Q: What does r2SCAN meta-GGA give for Li2WO4·H2O in Pna21?
A: The electron polaron level depth (E_CBM − ε_pol) is 2.58 eV, the self-trapping energy E_ST for electrons is 1.11 eV and the depth of the small electron polaron state localised on tungsten is 2.58 eV.

Q: What does r2SCAN meta-GGA give for MoBiSrLiO6 in P21?
A: The electron polaron level depth (E_CBM − ε_pol) is 1.44 eV, the self-trapping energy E_ST for electrons is 0.54 eV and the small electron polaron binding energy on a metal or metalloid site is 0.54 eV.

Task: estimate the r2SCAN+rVV10 result for VF5 in Pnma.
Answer: electron polaron level depth (E_CBM − ε_pol) 2.02 eV, self-trapping energy E_ST for electrons 0.93 eV and small electron polaron binding energy on a metal or metalloid site 0.93 eV

Task: estimate the r2SCAN meta-GGA result for SnTi3O8 in Immm.
Answer: electron polaron level depth (E_CBM − ε_pol) 0.82 eV, self-trapping energy E_ST for electrons 0.13 eV and depth of the small electron polaron state localised on titanium 0.82 eV

Task: estimate the r2SCAN meta-GGA result for Ag6Re2O8TeSe in P21.
Answer: electron polaron level depth (E_CBM − ε_pol) 0.88 eV and self-trapping energy E_ST for electrons 0.14 eV

Q: What does r2SCAN meta-GGA give for Ruddlesden-Popper Ti3Ca4O10?
A: The electron polaron level depth (E_CBM − ε_pol) is 1.05 eV, the self-trapping energy E_ST for electrons is 0.02 eV and the depth of the small electron polaron state localised on titanium is 1.05 eV.

Task: estimate the r2SCAN+rVV10 result for TiN4O12 in P21/c.
Answer: electron polaron level depth (E_CBM − ε_pol) 0.66 eV and self-trapping energy E_ST for electrons 0.31 eV

Task: estimate the r2SCAN meta-GGA result for TiCaLi2O4 in P3121.
Answer: electron polaron level depth (E_CBM − ε_pol) 2.16 eV, self-trapping energy E_ST for electrons 0.77 eV and depth of the small electron polaron state localised on titanium 2.16 eV

Task: estimate the r2SCAN meta-GGA result for V4SnO12 in C2.
Answer: electron polaron level depth (E_CBM − ε_pol) 1.19 eV, self-trapping energy E_ST for electrons 0.46 eV and depth of the small electron polaron state localised on vanadium 1.19 eV

Q: What does r2SCAN meta-GGA give for spinel MoNa2O4?
A: The electron polaron level depth (E_CBM − ε_pol) is 2.05 eV, the self-trapping energy E_ST for electrons is 0.93 eV and the depth of the small electron polaron state localised on molybdenum is 2.05 eV.

Q: What does r2SCAN meta-GGA give for TiHf2O6 in Pbcn?
A: The electron polaron level depth (E_CBM − ε_pol) is 1.62 eV, the self-trapping energy E_ST for electrons is 0.75 eV and the small electron polaron binding energy on a metal or metalloid site is 0.75 eV.